DFT results

Crystal, System, Method, Remark, Shortest edge of the pseudocubic cell [Å], Middle edge of the pseudocubic cell [Å], Longest edge of the pseudocubic cell [Å]
gallium-doped tetragonal ZrO2 (space group P42/nmc) with Ga on 12.5% of its cation sites and compensating vacancies on 3.12% of its O sites, "Zr28Ga4O62 SQS supercell, one configuration, matched to the polar phase's (001) plane at 0% biaxial strain, own lowest-energy orientation", r2SCAN, "not checked against measurements; the tetragonal cell is distorted, and is tetragonal only on average", 5.054, 5.093, 5.283
antipolar Pbca-HfO2 with 3.12% of the host cations replaced by calcium and 1.56% of the oxygen sites left vacant to compensate, "Hf31CaO63 SQS supercell, one configuration, matched to the polar phase's (111) plane at +2% biaxial strain, own lowest-energy orientation", r2SCAN+rVV10, not checked against measurements, 5.056, 5.102, 5.276
antipolar Pbca-Hf0.5Zr0.5O2 with 6.25% of the host cations replaced by yttrium and 1.56% of the oxygen sites left vacant to compensate, "Hf15Zr15Y2O63 SQS supercell, one configuration, matched to the polar phase's (111) plane at 0% biaxial strain, own lowest-energy orientation", r2SCAN, not checked against measurements, 5.048, 5.111, 5.263
"tetragonal Hf0.5Zr0.5O2:Ti (P42/nmc, Ti at 6.25% of cations)", "Hf15Zr15Ti2O64 SQS supercell, one configuration, matched to the polar phase's (111) plane at -3% biaxial strain, own lowest-energy orientation", r2SCAN+rVV10, "not checked against measurements; the tetragonal cell is distorted, and is tetragonal only on average", 5.093, 5.100, 5.253
P42/nmc tetragonal ZrO2 containing 6.25% gadolinium and 6.25% niobium on the metal sites, "σ = 0, single SQS configuration, Zr28Gd2Nb2O64", PBEsol, not checked against measurements, 5.081, 5.101, 5.181
"tetragonal HfO2:Ti (P42/nmc, Ti at 6.25% of cations)", "Hf30Ti2O64 SQS supercell, one configuration, matched to the polar phase's (111) plane at +3% biaxial strain, own lowest-energy orientation", LDA, "not checked against measurements; the tetragonal cell is distorted, and is tetragonal only on average", 5.017, 5.046, 5.170
monoclinic (P21/c) HfO2 with Sm on 6.25% of the cation sites and compensating vacancies on 1.56% of the O sites, "stress-free, one quasi-random Hf30Sm2O63 cell", PBEsol, not checked against measurements, 5.142, 5.190, 5.307
tetragonal ZrO2 (P42/nmc), "pinned to the (011) surface mesh of the polar phase at 0% biaxial strain, own lowest-energy film orientation", r2SCAN+rVV10, not checked against measurements, 5.074, 5.074, 5.271
"monoclinic Hf0.5Zr0.5O2, space group P21/c, doped with strontium (3.12% of cation sites) and containing 1.56% compensating oxygen vacancies", "Zr16Hf15SrO63 SQS supercell, one configuration, matched to the polar phase's (001) plane at 0% biaxial strain, own lowest-energy orientation", LDA, not checked against measurements, 5.003, 5.207, 5.236
"tetragonal Hf0.5Zr0.5O2:Si (P42/nmc, Si at 6.25% of cations)", "Hf15Zr15Si2O64 SQS supercell, one configuration, matched to the polar phase's (001) plane at 0% biaxial strain, own lowest-energy orientation", r2SCAN, "not checked against measurements; the tetragonal cell is distorted, and is tetragonal only on average", 5.034, 5.055, 5.320
"monoclinic Hf0.5Zr0.5O2, space group P21/c, doped with gadolinium (18.8% of cation sites) and containing 4.69% compensating oxygen vacancies", "σ = 0, single SQS configuration, Hf13Zr13Gd6O61", LDA, not checked against measurements, 5.152, 5.182, 5.281
"monoclinic Hf0.5Zr0.5O2, space group P21/c, doped with lead (9.38% of cation sites) and containing 4.69% compensating oxygen vacancies", "σ = 0, single SQS configuration, Zr15Hf14Pb3O61", r2SCAN, not checked against measurements, 5.184, 5.189, 5.358
nickel-doped tetragonal Hf0.5Zr0.5O2 (space group P42/nmc) with Ni on 6.25% of its cation sites and compensating vacancies on 3.12% of its O sites, "σ = 0, single SQS configuration, Hf15Zr15Ni2O62", r2SCAN+rVV10, not checked against measurements, 5.057, 5.067, 5.150
monoclinic (P21/c) HfO2 with Y on 6.25% of the cation sites and compensating vacancies on 1.56% of the O sites, "clamped to the polar phase's (001) plane at -2% biaxial strain, in its own lowest orientation, one quasi-random Hf30Y2O63 cell", r2SCAN, not checked against measurements, 4.945, 5.156, 5.378
"monoclinic ZrO2, space group P21/c, doped with magnesium (3.12% of cation sites) and containing 1.56% compensating oxygen vacancies", "Zr31MgO63 SQS supercell, one configuration, matched to the polar phase's (001) plane at +3% biaxial strain, own lowest-energy orientation", r2SCAN+rVV10, not checked against measurements, 5.112, 5.210, 5.419
P42/nmc tetragonal ZrO2 containing 12.5% indium and 12.5% niobium on the metal sites, "σ = 0, single SQS configuration, Zr24In4Nb4O64", PBEsol, not checked against measurements, 5.072, 5.073, 5.228
"non-polar orthorhombic (Pbcn) HfO2 with Ce on 6.25% of the cation sites, with the dopants filling adjacent cation planes in turn, normal to the polar phase's b axis", "variable-cell relaxation to zero stress, Hf30Ce2O64 supercell", PBEsol, -, 4.944, 5.215, 5.706
"tetragonal (P42/nmc) HfO2 with Al on 6.25% of the cation sites, compensating vacancies on 1.56% of the O sites and uncompensated vacancies on 3.12% of the O sites", "stress-free, one quasi-random Hf30Al2O61 cell", LDA, "not checked against measurements; the tetragonal cell is distorted, and is tetragonal only on average", 4.994, 4.998, 5.084
calcium-doped tetragonal Hf0.5Zr0.5O2 (space group P42/nmc) with Ca on 6.25% of its cation sites and compensating vacancies on 3.12% of its O sites, "Hf15Zr15Ca2O62 SQS supercell, one configuration, matched to the polar phase's (001) plane at 0% biaxial strain, own lowest-energy orientation", r2SCAN, "not checked against measurements; the tetragonal cell is distorted, and is tetragonal only on average", 5.056, 5.103, 5.272
"Hf0.5Zr0.5O2:Ce (Pca2₁, Ce on 6.25% of cation sites)", "Hf15Zr15Ce2O64 SQS supercell, one configuration, matched to the polar phase's (111) plane at +3% biaxial strain, own lowest-energy orientation", r2SCAN+rVV10, not checked against measurements, 5.137, 5.141, 5.340
m-phase Hf0.5Zr0.5O2 (P21/c) with a cerium content of 9.38% of all cations, "σ = 0, single SQS configuration, Zr15Hf14Ce3O64", PBEsol, -, 5.161, 5.218, 5.328
"P21/c HfO2 co-doped with 12.5% Y and 6.25% Ge on the cation sublattice, charge-compensated by vacancies on 3.12% of O sites", "σ = 0, single SQS configuration, Hf26Y4Ge2O62", PBEsol, not checked against measurements, 5.151, 5.175, 5.281
cadmium-doped tetragonal Hf0.5Zr0.5O2 (space group P42/nmc) with Cd on 3.12% of its cation sites and compensating vacancies on 1.56% of its O sites, "σ = 0, single SQS configuration, Zr16Hf15CdO63", LDA, not checked against measurements, 5.025, 5.025, 5.103
antipolar orthorhombic (Pbca) Hf0.5Zr0.5O2 with Ca on 9.38% of the cation sites and compensating vacancies on 4.69% of the O sites, "stress-free, one quasi-random Zr15Hf14Ca3O61 cell", r2SCAN+rVV10, not checked against measurements, 5.069, 5.128, 5.199
aluminum-doped tetragonal HfO2 (space group P42/nmc) with Al on 12.5% of its cation sites and compensating vacancies on 3.12% of its O sites, "Hf28Al4O62 SQS supercell, one configuration, matched to the polar phase's (001) plane at +2% biaxial strain, own lowest-energy orientation", r2SCAN, "not checked against measurements; the tetragonal cell is distorted, and is tetragonal only on average", 4.975, 5.082, 5.383
tetragonal (P42/nmc) Hf0.5Zr0.5O2 with Mn on 9.38% of the cation sites and compensating vacancies on 4.69% of the O sites, "stress-free, one quasi-random Zr15Hf14Mn3O61 cell", r2SCAN+rVV10, "not checked against measurements; the tetragonal cell is distorted, and is tetragonal only on average; an electronic state is unsure", 5.096, 5.096, 5.104
"monoclinic Hf0.25Zr0.75O2, space group P21/c, doped with yttrium (12.5% of cation sites) and containing 3.12% compensating oxygen vacancies", "σ = 0, single SQS configuration, Zr21Hf7Y4O62", LDA, not checked against measurements, 5.124, 5.179, 5.266
"HfO2, non-polar orthorhombic phase (Pbcn), V on 12.5% and compensating vacancies on 3.12% of cation sites", "σ = 0, single SQS configuration, Hf27V4O64", PBEsol, not checked against measurements, 4.850, 5.158, 5.676
"Nb,N-codoped monoclinic HfO2 (P21/c) with Nb on 3.12% of cation sites and N on 1.56% of anion sites", "σ = 0, single SQS configuration, Hf31NbO63N", r2SCAN, not checked against measurements, 5.110, 5.176, 5.296
"Ga-Ta co-doped m-Hf0.5Zr0.5O2 (P21/c), 6.25 cat% Ga and 6.25 cat% Ta", "σ = 0, single SQS configuration, Hf14Zr14Ga2Ta2O64", LDA, not checked against measurements, 5.046, 5.122, 5.229
"12.5 cat.% Ce-doped tetragonal HfO2 (P42/nmc), dopants filling adjacent cation planes in turn normal to the polar-phase c axis", "variable-cell relaxation to zero stress, Hf28Ce4O64 supercell", LDA, "the tetragonal cell is distorted, and is tetragonal only on average", 5.077, 5.089, 5.108
m-phase HfO2 (P21/c) with a silicon content of 12.5% of all cations, "σ = 0, single SQS configuration, Hf28Si4O64", PBEsol, not checked against measurements; the monoclinic phase is strongly distorted, 5.062, 5.063, 5.306